Calculated properties

6-atom Ru cluster on a free-standing MoS2 monolayer with 1/16 of the top-layer S atoms removed (unreacted with the surface) was studied in r2SCAN+rVV10 (remark: this method missed its lab check; the flat form isn't level), where its energy of the heaped or upright form less the flat-lying form equals -1.68 eV.

Al6 cluster adsorbed on the bare TiN(111) surface with Ti termination (unreacted with the surface) was studied in PBEsol (remark: the same calculation in r2SCAN+rVV10 missed its lab check; a larger cell may hold a lower, longer shape; the slab's magnetism may be an artefact), where its energy of the heaped or upright form less the flat-lying form equals 1.15 eV.